Calculated properties

rev-vdW-DF2 with spin-orbit coupling gives monolayer GaSe-type AlSe on a polar monolayer of CuInP2Se6 (√3×√3 on 1×1 cells, rotated by 30°, the polar layer strained to fit, the polar layer's dipole away from GaSe-type AlSe, which lies on its side without the Cu) (remark: not checked against measurements) a valence band offset (GaSe-type AlSe's edge minus the polar layer's) of -0.075 eV, a valence band edge of GaSe-type AlSe relative to the vacuum below the polar layer of -5.669 eV, a conduction band offset (GaSe-type AlSe's edge minus the polar layer's) of 1.024 eV and a conduction band edge of GaSe-type AlSe relative to the vacuum below the polar layer of -3.744 eV.
rev-vdW-DF2 with spin-orbit coupling predicts that the van der Waals bilayer of monolayer GaSe-type AlS on polar monolayer α-In₂Se₃-type Ga₂S₃ (1×1 on 1×1 supercells, polar layer strained to fit, its dipole pointing away from the GaSe-type AlS on its sixfold side) (remark: not checked against measurements) has a valence band offset (GaSe-type AlS's edge minus the polar layer's) of 0.470 eV, a valence band edge of GaSe-type AlS relative to the vacuum below the polar layer of -4.961 eV, a conduction band offset (GaSe-type AlS's edge minus the polar layer's) of 0.847 eV and a conduction band edge of GaSe-type AlS relative to the vacuum below the polar layer of -2.873 eV.
rev-vdW-DF2 with spin-orbit coupling predicts that monolayer ZrS₂ supported by a polar CuGaP₂Se₆ monolayer (√3×√3 on 1×1, 30° twist, polar layer lattice-matched by strain, its polarization P directed away from ZrS₂, contact at its Cu-free surface) (remark: not checked against measurements) has a valence band offset (ZrS₂ VBM minus polar-layer VBM) of -0.656 eV, a ZrS₂ VBM with respect to the vacuum level below the polar layer of -6.133 eV, a CBM offset ΔE_CBM of ZrS₂ referenced to the polar layer of -0.350 eV and a vacuum-aligned CBM of ZrS₂ (vacuum reference below the polar layer) of -5.053 eV.
r2SCAN+rVV10 predicts that monolayer SnSe₂ supported by a polar CuBiP₂Se₆ monolayer (√3×√3 on 1×1, 30° twist, polar layer lattice-matched by strain, its polarization P directed away from SnSe₂, contact at its Cu-free surface) (remark: not checked against measurements) has a valence band offset (SnSe₂ VBM minus polar-layer VBM) of -0.243 eV, a SnSe₂ VBM with respect to the vacuum level below the polar layer of -5.952 eV, a CBM offset ΔE_CBM of SnSe₂ referenced to the polar layer of -0.635 eV and a vacuum-aligned CBM of SnSe₂ (vacuum reference below the polar layer) of -4.809 eV.